Computed values

* aqueous [Zr(C4H5NO4)(OH)2(H2O)2], pentagonal bipyramidal, singlet, ligand bound by 1 amine N and 2 carboxyl O; ligand, in any protonation state: iminodiacetate: ωB97M-V/SMD//B3LYP-D4 with no outer waters highest Wiberg bond index (WBI) between Zr and a coordinated water molecule 0.32